DFT results

RuLiCs₂C₆N₆ (space group Fm3̄m) | r²SCAN | density of states within about 0.4 eV of the Fermi level 0.252 states/eV per atom | spin polarisation near the Fermi level -90.50 % | largest spin moment on one atom 0.518 μB
NbHfO₄ (space group C2/m) | PBEsol | density of states within about 0.4 eV of the Fermi level 0.320 states/eV per atom
Ni₆Nb₇ (space group R3̄m), at 10 GPa | PBEsol | density of states within about 0.4 eV of the Fermi level 0.960 states/eV per atom
Cu₁₁Co (space group C2/m) | r2SCAN+rVV10 | density of states within about 0.4 eV of the Fermi level 0.333 states/eV per atom | spin polarisation near the Fermi level -15.25 % | largest spin moment on one atom 1.891 μB
Cd₈RhU₂ (space group P4/mmm) | HSE06 | density of states within about 0.4 eV of the Fermi level 0.479 states/eV per atom
Ga₂Co (space group Fddd) | r²SCAN (remark: doubtful: two programs disagree under PBEsol) | density of states within about 0.4 eV of the Fermi level 0.577 states/eV per atom
Ba5YC6 (space group C2/m) | r²SCAN | density of states within about 0.4 eV of the Fermi level 1.071 states/eV per atom
PtMn₃N (space group P4̄m2) | optB88-vdW | density of states within about 0.4 eV of the Fermi level 0.826 states/eV per atom | largest spin moment on one atom 2.875 μB
Hf4TiSe8Te2 (space group P3m1) | LAK | density of states within about 0.4 eV of the Fermi level 0.237 states/eV per atom
Ni₄Zr₃Ge₂Si₂ (space group Immm), +2% biaxial strain in the (010) plane | r2SCAN-L | density of states within about 0.4 eV of the Fermi level 0.423 states/eV per atom
NiCo₄WSi₉ (space group R3m), -2.4% uniaxial strain along [1-100] | HISS | density of states within about 0.4 eV of the Fermi level 0.232 states/eV per atom
TiNbCo2Cu (space group P42/mnm) | optPBE-vdW | density of states within about 0.4 eV of the Fermi level 0.860 states/eV per atom